Calculations on SmCu3Fe4O12 in Im-3 with r2SCAN yield a D_calc of 6.45 g/cc, a decomposition energy ΔEd (compound minus competing phases) of -4 meV/atom and a DOS at EF of 0.17 per eV per atom.
With the study of adsorption in HSE06+D4 (starting from r2SCAN's structures), we obtain for hexagonal ErMgAu(112̄1) surface in No. 189 (remark: on one of two sides that nearly tie) an adsorption energy E_ads of CO calculated using HSE06 with the D4 dispersion correction of -1.61 eV and an E_ads(H) − E_ads(CO) (HSE06+D4) of 0.54 eV.